DFT results

When 15R-zinc sulphide (ε_[0001] = +0.75%, uniaxial) is calculated with vdW-DF-C09, the hole effective mass (harmonic mean over directions) is 0.433 mₑ. Experimentally, unstrained ZnS (phase not stated) has a hole mass of 0.59 m_e.
We ran r2SCAN+D3(BJ) on C6H6O4 in P21 (pressurized to 1 GPa) (remark: doubtful) and found that its hole effective mass (harmonic mean over directions) is 3.090 mₑ.
We ran r2SCAN on PdTl2F3Br in Amm2 (+2.25% shear, axes [001] and [100]) (remark: doubtful) and found that its hole effective mass (harmonic mean over directions) is 2.352 mₑ.
When C2H4N2O2 in P21/c is calculated with HLE17, the hole effective mass (harmonic mean over directions) is 3.352 mₑ.